DFT results

gaseous GaF2(OCH3)
functional: rev-vdW-DF2//r2SCAN+rVV10
remark: only r2SCAN+rVV10 has a lab check's verdict
E_dim per dimer (negative = bound): -2.17 eV